Simulation summary

r2SCAN predicts that AsInN2Ti4 in P-6m2 (lattice parameters set to Ti4AuInN2 values) has an average nearest-neighbor distance ⟨dNN⟩ of 2.290 Å and an avg. NN distance at the As site (12 neighbors) of 2.847 Å. PBEsol predicts that AlN2P in P-4m2 (lattice parameters set to AlBN2 values) has an average nearest-neighbor distance ⟨dNN⟩ of 1.700 Å and an avg. NN distance at the P site (4 neighbors) of 1.659 Å.